Simulation summary

| Crystal | Theory | Remark | Theoretical Tauc gap [eV] | Refractive index at 633 nm |
|---|---|---|---|---|
| melt-quenched amorphous Hf₀.₅₈Ta₀.₃₁Nb₀.₁₁O₂.₂₁ | r2SCAN with HSE06's shift | a learned potential made the glass | 4.564 | 2.110 |